Simulation summary

Crystal	System	Theory	Remark	Binding energy of the W 4f7/2 photoemission line (zero at the Fermi level, calibrated using one measured line) [eV]	ΔE$_B$(W 4f7/2) relative to the substrate line [eV]	W 4f7/2 XPS shift due to initial-state effects, measured from the substrate's own peak [eV]	W 4f7/2 core-level shift from the substrate line (final-state part only) [eV]
adsorbate-free W(110)	surface W atom (bonded to 10 W, and to Cl of the adsorbate; level with the adsorbate-free surface's top heavy atom; one of 2 alike) beside reacted SiHCl3 (split into Cl2HSi (on W) and Cl (on W)), at a coverage of 0.88/nm²	r2SCAN ΔSCF on r2SCAN+rVV10 geometries	its lab check passed, but had no case like this; other products may be lower	31.19	-0.20	-0.06	-0.14